Computed values

With PET-OMAD-S (machine-learned potential), we obtain for AgCd (Pm-3m) (uniaxial strain ∥ [111]: -1.2%) a strain energy of 1.151 meV per atom and a σ_uniaxial (tensile > 0) of -1.742 GPa.
With PBE+rVV10L, we obtain for rock-salt CaTe ((111) in-plane biaxial strain of -3%) a strain energy of 12.93 meV per atom and a ⟨σ_∥⟩ (tension positive) of -2.223 GPa.
Calculations on KLiSe (P4/nmm) ((110) in-plane biaxial strain of -0.75%) with PET-MAD-S 1.6 (machine-learned potential) yield a strain energy of 0.510 meV per atom and a ⟨σ_∥⟩ (tension positive) of -0.439 GPa.
With DFT-PBE, we obtain for InN ((0001) in-plane biaxial strain of +3%) a strain energy of 19.56 meV per atom and a ⟨σ_∥⟩ (tension positive) of 6.504 GPa.
With PET-MAD-S 1.6 (machine-learned potential), we obtain for SrGaGeH (P3m1) ((0001) in-plane biaxial strain of +1%) a strain energy of 1.489 meV per atom and a ⟨σ_∥⟩ (tension positive) of 1.224 GPa.
Calculations on GaAlBAs3 (P3m1) ((11-20) in-plane biaxial strain of +2%) with PET-OMat-S (machine-learned potential) yield a strain energy of 8.236 meV per atom and a ⟨σ_∥⟩ (tension positive) of 3.160 GPa.
Calculations on CaF2 (Fm-3m) ((001) in-plane biaxial strain of +3%) with DFT-PBEsol yield a strain energy of 12.02 meV per atom and a ⟨σ_∥⟩ (tension positive) of 5.109 GPa.
With DFT (LDA), we obtain for GaBP2 (P3m1) (+1.2% biaxial strain in the (0001) plane) a strain energy of 3.461 meV per atom and a ⟨σ_∥⟩ (tension positive) of 3.005 GPa.
Calculations on Bi2O2Se (I4/mmm) (under biaxial strain of +2.25% in the (001) plane, other dimensions fixed) with PET-OMAD-S (machine-learned potential) yield a strain energy of 14.52 meV per atom and a ⟨σ_∥⟩ (tension positive) of 5.172 GPa.
With PET-MAD-S 1.6 (machine-learned potential), we obtain for AlAs (uniaxial strain ∥ [001]: +1%) a strain energy of 0.554 meV per atom and a σ_uniaxial (tensile > 0) of 0.753 GPa.
Calculations on W (Im-3m) (-1% biaxial strain in the (111) plane) with GFN1-xTB (tight binding) yield a strain energy of 6.273 meV per atom and a ⟨σ_∥⟩ (tension positive) of -6.046 GPa.
With WC, we obtain for half-Heusler ScNiSb (uniaxial strain ∥ [001]: +2.4%) a strain energy of 5.517 meV per atom and a σ_uniaxial (tensile > 0) of 4.202 GPa.
With DFT (LDA), we obtain for NaCl-type MgSe (+3.6% shear, axes [110] and [001]) a strain energy of 3.629 meV per atom and a shear stress σ_s of 1.647 GPa.
Calculations on cubic Mg2Si ((110) in-plane biaxial strain of +0.5%) with DFT-PBEsol yield a strain energy of 0.428 meV per atom and a ⟨σ_∥⟩ (tension positive) of 0.654 GPa.
Calculations on fluorite-type SrCl2 (Fm-3m) (-4.5% uniaxial strain along [111]) with PBE+D3 yield a strain energy of 5.411 meV per atom and a σ_uniaxial (tensile > 0) of -1.313 GPa.
With GFN1-xTB (tight binding), we obtain for wurtzite BP (uniaxial strain ∥ [0001]: +1%) a strain energy of 1.501 meV per atom and a σ_uniaxial (tensile > 0) of 3.974 GPa.
Calculations on AlBP2 (P3m1) (-1.5% uniaxial strain along [1-100]) with DFT-PBE yield a strain energy of 2.089 meV per atom and a σ_uniaxial (tensile > 0) of -2.758 GPa.
With PET-OMat-S (machine-learned potential), we obtain for Al2BP3 (P3m1) (under biaxial strain of -2.4% in the (0001) plane, other dimensions fixed) a strain energy of 14.27 meV per atom and a ⟨σ_∥⟩ (tension positive) of -5.601 GPa.
With BKS (force field), we obtain for β-cristobalite SiO2 (I-42d) ((001) in-plane biaxial strain of +0.75%) (remark: doubtful) a strain energy of 0.824 meV per atom and a ⟨σ_∥⟩ (tension positive) of 1.038 GPa.
Calculations on magnesite (MgCO3) (R-3c) (-1% biaxial strain in the (0001) plane) with PET-MAD-S 1.6+D3(BJ) (machine-learned potential) yield a strain energy of 1.785 meV per atom and a ⟨σ_∥⟩ (tension positive) of -3.142 GPa.
Calculations on beta-brass (CuZn) ((111) in-plane biaxial strain of -1%) with SevenNet-0 (machine-learned potential) yield a strain energy of 1.318 meV per atom and a ⟨σ_∥⟩ (tension positive) of -1.649 GPa.
Calculations on ZnO (uniaxial strain ∥ [0001]: +1%) with PBEsol+D3 yield a strain energy of 0.520 meV per atom and a σ_uniaxial (tensile > 0) of 1.353 GPa.
Calculations on ordered AlP0.5As0.5 (P-4m2) (under biaxial strain of +2% in the (001) plane, other dimensions fixed) with GFN1-xTB (tight binding) yield a strain energy of 7.781 meV per atom and a ⟨σ_∥⟩ (tension positive) of 2.758 GPa.
With MACE-MPA-0+D3(BJ) (machine-learned potential), we obtain for GaBPSb (P3m1) ((0001) in-plane biaxial strain of +3%) a strain energy of 20.52 meV per atom and a ⟨σ_∥⟩ (tension positive) of 5.230 GPa.
With PET-OMAD-S (machine-learned potential), we obtain for ordered Ge0.25Si0.75 (P-4m2) ((110) in-plane biaxial strain of +3.6%) a strain energy of 20.47 meV per atom and a ⟨σ_∥⟩ (tension positive) of 4.209 GPa.
Calculations on antifluorite Rb2S (Fm-3m) (+0.75% uniaxial strain along [001]) with PW91 yield a strain energy of 0.223 meV per atom and a σ_uniaxial (tensile > 0) of 0.235 GPa.
Calculations on hexagonal graphite (C) ((0001) in-plane biaxial strain of -1%) with r²SCAN+rVV10 yield a strain energy of 7.404 meV per atom and a ⟨σ_∥⟩ (tension positive) of -13.61 GPa.
Calculations on CdTe (under biaxial strain of +2% in the (001) plane, other dimensions fixed) with DFT-PBEsol yield a strain energy of 6.680 meV per atom and a ⟨σ_∥⟩ (tension positive) of 1.607 GPa.
Calculations on cubic CdF2 (under biaxial strain of +2.25% in the (001) plane, other dimensions fixed) with DFT-PBEsol yield a strain energy of 8.737 meV per atom and a ⟨σ_∥⟩ (tension positive) of 5.207 GPa.
With MEAM (force field), we obtain for hcp Y (P63/mmc) (+1.5% biaxial strain in the (0001) plane) a strain energy of 3.840 meV per atom and a ⟨σ_∥⟩ (tension positive) of 1.208 GPa.
Calculations on CdCl2-type CdBr2 ((0001) in-plane biaxial strain of +1.2%) with PET-OMat-S+D3(BJ) (machine-learned potential) yield a strain energy of 1.451 meV per atom and a ⟨σ_∥⟩ (tension positive) of 0.623 GPa.
Calculations on KLiTe (P4/nmm) (uniaxial strain ∥ [001]: +1%) with DFT (LDA) yield a strain energy of 0.199 meV per atom and a σ_uniaxial (tensile > 0) of 0.257 GPa.